crystal	symmetry	method	remark	formation energy referenced to the C2/m phases of Sr3Zn2P4 and Ca3Zn2P4 [meV atom⁻¹]
monoclinic SrCa2Zn2P4	C2/m, No. 12	r2SCAN50	doubtful: it includes the strain energy of another functional's geometry	26.39